Simulation summary

At the PBEsol level, Cu2 O4 Sc1 (No. 15) (compare: mixture) shows a GGA-PBEsol atomic volume of 9.76 Å^3/atom, an energy of formation ΔE_f (GGA-PBEsol) of -1.656 eV atom⁻¹ and a largest atomic magnetic moment calculated with the PBEsol functional of 0.34 Bohr magnetons.